First-principles data

A neutral vacancy on the Mo sublattice in orthorhombic WMo2Si6 [C222] (36-atom cell, from the pure elements) was studied in PBEsol, where its formation energy equals 3.08 eV.
A neutral Al-on-vanadium antisite in 211 MAX phase V2AlC (32-atom cell, from the pure elements) was studied in r²SCAN, where its formation energy equals 1.49 eV.
Within PBE, a neutral Sn-on-Ge antisite (next to 3 S and 3 Se) in trigonal SnGe2SSe2 [P3m1] (24-atom cell, from the pure elements) (remark: doubtful: it includes the strain energy of another functional's geometry) is found to have a formation energy of -0.12 eV.
A neutral vacancy on the As sublattice (site 1 of 2) in TiP-type ZrAs [P6_3/mmc] (32-atom cell, Zr-rich) was studied in PBE, where its formation energy equals 1.28 eV.
Within SevenNet-0 (machine-learned potential), a neutral vacancy on the Sb sublattice in orthorhombic NiSb2 [Pnnm] (24-atom cell, Ni-rich) is found to have a formation energy of 1.02 eV.
A neutral vacancy on the Nb sublattice (7-fold site) in tetragonal Nb5Se4 [I4/m] (27-atom cell, Se-rich) was studied in PBEsol, where its formation energy equals -0.98 eV.
Within LAK, a neutral W vacancy (next to 1 Mo, 1 Nb, 3 Ta and 9 W) in TaNbW5Mo [R3m] (32-atom cell, from the pure elements) (remark: doubtful: it includes the strain energy of another functional's geometry) is found to have a formation energy of 3.42 eV.
A neutral Ga-on-Te antisite (site 1 of 2) in trigonal Ga4Te2SeS [P3m1] (32-atom cell, from the pure elements) was studied in PBE+D3 (remark: doubtful: it includes the strain energy of another functional's geometry), where its formation energy equals 1.93 eV.
A neutral vacancy on the W sublattice in tetragonal TaWMo [I4mm] (27-atom cell, from the pure elements) was studied in PET-OMAD-S (machine-learned potential), where its formation energy equals 3.67 eV.
A neutral Te interstitial in triclinic TeSe5 [P1] (30-atom cell, Te-rich) was studied in PBE (remark: doubtful: it includes the strain energy of another functional's geometry), where its formation energy equals 2.71 eV.
A neutral vacancy on the O sublattice in rhombohedral Y2O3 [R-3c] (30-atom cell, Y-rich) was studied in MACE-MPA-0 (machine-learned potential), where its formation energy equals 0.51 eV.
A neutral vacancy on the Ca sublattice in tetragonal CaMnSi [P4/nmm] (24-atom cell, from the pure elements) was studied in r2SCAN+rVV10 (remark: doubtful: it includes the strain energy of another functional's geometry), where its formation energy equals 2.35 eV.
A neutral H interstitial in rhombohedral Ag5O6I [R-3c] (24-atom cell, from the pure elements) was studied in PBEsol (remark: doubtful), where its formation energy equals -0.30 eV.
Within PBE, a neutral O interstitial in hexagonal MoN [P6_3/mmc] (32-atom cell, N-rich) is found to have a formation energy of 2.70 eV.
Within SevenNet-l3i5 (machine-learned potential), a neutral Sn-on-S antisite in trigonal SnPtSSe3 [P3m1] (24-atom cell, from the pure elements) (remark: doubtful: it includes the strain energy of another functional's geometry) is found to have a formation energy of 1.30 eV.
Within rev-vdW-DF2, a neutral Mo-on-W antisite (next to 3 Se and 3 Te) in trigonal WMoSe3Te [P3m1] (36-atom cell, from the pure elements) is found to have a formation energy of -0.53 eV.
A neutral N interstitial in hexagonal YbC6 [P6_3/mmc] (56-atom cell, C-rich) was studied in PBEsol (remark: doubtful), where its formation energy equals 0.28 eV.
A neutral vacancy on the Pt sublattice in CuAu-type NiPt (32-atom cell, Pt-rich) was studied in PBE, where its formation energy equals 1.73 eV.
Within PBEsol, a neutral Mo-on-W antisite in orthorhombic W2MoSi6 [C222] (36-atom cell, from the pure elements) is found to have a formation energy of -0.59 eV.
A neutral vacancy on the In sublattice in cubic Al3InSb4 [P-43m] (32-atom cell, from the pure elements) was studied in revPBE+D3 (remark: doubtful: it includes the strain energy of another functional's geometry), where its formation energy equals 2.11 eV.
Within PBEsol, a neutral N interstitial in tetragonal Hf2N2O [I4/mmm] (25-atom cell, from the pure elements) is found to have a formation energy of 2.68 eV.
Within r²SCAN, a neutral vacancy on the O sublattice (4-fold site) in tetragonal Hf3ZrO8 [I-42m] (24-atom cell, from the pure elements) (remark: doubtful: it includes the strain energy of another functional's geometry) is found to have a formation energy of 6.62 eV.
A neutral Al-on-In antisite in rhombohedral Ga2AlInO6 [R3] (40-atom cell, from the pure elements) was studied in TPSS (remark: doubtful: it includes the strain energy of another functional's geometry), where its formation energy equals -3.72 eV.
Within r²SCAN, a neutral N vacancy in YN [P63/mmc] (48-atom cell, N-rich) is found to have a formation energy of 4.15 eV.